DFT results

Formula & Symmetry & Case & Functional & Remark & Result \\
\hline
gas-phase dissociation V(OiPr)3 → V(OiPr)2 + OiPr & - & - & r2SCAN-D4//ωB97X-D3(BJ) & not checked against measurements & bond cleavage energy at 0 K 3.56 eV \\
B_Ti defect at a depth of 1.0 Å in Si-terminated C49-TiSi$_{2}$(021) & - & axes a < c < b, B relaxes off the site & r2SCAN+rVV10 on rescaled rev-vdW-DF2 geometries & the same calculation in rev-vdW-DF2 missed its lab check on pure metals; the real surface would probably be partly covered by its own adatoms; a host atom moved far off its site; metastable, as a structure with a displaced host atom lies lower; reference state: a host atom moved far off its site & E$_{segr}$ from a like site at 4.5 Å depth to this site (negative if exothermic) -1.02 eV \\
a-InGaZnO (In:Ga:Zn = 4:2:3) & - & O atom (bonded to 2 In and 1 Zn at 1.87 to 2.13 Å), pristine structure from quench run 5 & LAK on r2SCAN geometries & such values missed their lab check; a learned potential made the glass & nuclear quadrupole coupling constant C_Q of ¹⁷O 3.85 MHz \\
TiCp(NH)Cl3 adsorbed on N/Ti-terminated TiN(100) & - & - & RPBE//rev-vdW-DF2 & the same calculation in rev-vdW-DF2 missed its lab check & E$_{form}$ (ref. Ti(s), CH$_{4}$(g), HCl(g), NH$_{3}$(g), H$_{2}$(g)) 1.05 eV \\
gaseous HCOCl & - & name: formyl chloride & PBE0-D3(BJ)//ωB97X-D3(BJ) & not checked against measurements & EA_ad (anion is a loosely bound fragment complex) 0.60 eV; VDE of the anion (dissociated into weakly bound fragments) 3.25 eV \\
individual Cu atom on the (111) surface of Pt & - & - & r2SCAN+rVV10 & this method missed its lab check on barriers; the program warned about an electronic state & lowest-barrier direction's hop activation energy 0.197 eV \\
clean (110)-oriented RuAl surface & - & surface Ru atom (bonded to H, 6 Al and 4 Ru, and to Al of the adsorbate; 0.1 Å above the adsorbate-free surface's top heavy atom) beside intact adsorbed AlHMe2, coverage = 1.00/nm2 & r2SCAN ΔSCF on r2SCAN+rVV10 geometries & its lab check passed, but had no case like this; partly dissociated, with a bond stretched by over 18%; its calibration, in a metal, may not carry over; at best metastable, as a reacted form is lower & E$_{B}$(Ru 3d5/2) (E$_{F}$ = 0, calibrated to one experimental line) 278.96 eV \\
Mn at the coincidence interface of Cu(111) with C-terminated 3C-SiC(-1-1-1) & - & one solute atom per 0.72 nm², matched at 13:9 surface cells, rotated by 13.9°, SiC strained by -1.4% and -1.4% & RPBE & the same calculation in r2SCAN missed its lab check; an idealized interface, with no sites tried inside the SiC & Δ(2γ_int) per solute atom in the Rice-Wang model, solute on the Cu fracture surface (negative = embrittling) 0.69 eV \\
Zr$_{3}$P & P4$_{2}$/n & - & optB88-vdW//rev-vdW-DF2 & not checked against measurements & free energy of formation from the elements (solid Zr + black phosphorus) at 200 °C, harmonic approximation -0.855 eV per atom; free energy of formation from the elements (solid Zr + black phosphorus) at 300 °C, harmonic approximation -0.849 eV per atom; free energy of formation from the elements (solid Zr + black phosphorus) at 400 °C, harmonic approximation -0.844 eV per atom \\
HfCl$_{4}$ on the bare p(2×2)-reconstructed Si(100) surface with buckled dimers & - & 0.85 intact molecules per nm² & ωB97M-V//r2SCAN+rVV10 & the same calculation in r2SCAN+rVV10 missed its lab check; at best metastable, as a reacted form is lower in r2SCAN+rVV10 & E$_{slab}$+ads − E$_{slab}$ − E$_{ads}$,free -1.80 eV \\
InAg$_{2}$Mg & Fm$\bar{3}$m & - & r2SCAN + Boltzmann transport with electron-phonon scattering & this method missed its lab check on Hall coefficients for a constant mean free path; the lattice has imaginary phonons at 295 K in one or more functionals & ordinary low-field Hall coefficient R$_{H}$ at 295 K (negative for electrons) 1.43 ×10⁻¹⁰ m³/C; 295 K carrier Hall mobility (phonon scattering only) 24 cm²/Vs \\
normal Ge–Ge bond close to the interface between a nitrided GeO$_{2}$ film and a (001)-oriented Ge substrate & - & 1.1 Å into the Ge from interface 2, total charge 0, reaction: Ge-Ge + H2 → Ge-H + H-Ge & HSE06 + transition-state theory with a kT/h prefactor & one path at one site in one model; not checked against measurements & log10 of the ZPE-corrected forward rate constant in s⁻¹ at 125 °C -20.0; log10 of the ZPE-corrected forward rate constant in s⁻¹ at 400 °C -6.3; log10 of the ZPE-corrected reverse rate constant in s⁻¹ at 125 °C -9.0; log10 of the ZPE-corrected reverse rate constant in s⁻¹ at 400 °C 0.2 \\
CoSi & P2$_{1}$3 & $\mathrm{F_{i}}$ diffusion & PBEsol + harmonic transition-state theory on rescaled r2SCAN geometries and vibrations & not checked against measurements; most of the impurity would be trapped at vacancies, so a measured diffusivity would be lower & log₁₀[D(100 °C)/(m² s⁻¹)] -13.5; log₁₀[D(400 °C)/(m² s⁻¹)] -10.4; log₁₀[D(800 °C)/(m² s⁻¹)] -8.9; apparent activation energy of the diffusion coefficient at 400 °C 0.53 eV; log₁₀[D₀/(m² s⁻¹)] at 400 °C -6.5 \\
the reaction BC* → B* + C* on Al-terminated θ-CuAl2(001) & - & - & harmonic transition-state theory on rev-vdW-DF2 & this method missed its lab check on barriers; the saddle has no imaginary mode on a rigid slab; the barrier may be too low, as DFT didn't follow the whole path & log10(k$_{f}$/s⁻¹) at 200 °C -5.8; log10(k$_{f}$/s⁻¹) at 300 °C -2.5; log10(k$_{f}$/s⁻¹) at 400 °C -0.2; log10 k$_{b}$ (s⁻¹ per site, unit coverages) at 300 °C 2.6 \\
Si$_{3}$N$_{4}$ & - & N recoil, β-Si$_{3}$N$_{4}$ structure, PKA off the threefold axes with 3 Si neighbors, 182-atom supercell, 0 K, recoil direction ~3° from [0001] and 34° from the direction to a bonded neighbor, impact parameter 0.1 Å with the N atom 2.9 Å ahead & r2SCAN molecular dynamics & not checked against measurements & stored defect energy after relaxation (20.6 eV PKA) 6.70 eV; stored defect energy after relaxation (24.8 eV PKA) 6.70 eV; stored defect energy after relaxation (29.7 eV PKA) 9.20 eV \\
the gas-phase ligand exchange B(CH3)3 + Si2H6 → BH(CH3)2 + CH3SiH2SiH3 & - & - & r2SCAN-D4//ωB97X-D3(BJ) & not checked against measurements & H(TS) − H(separated reactants) at 298 K on the singlet (S = 0) surface 102.2 kJ/mol \\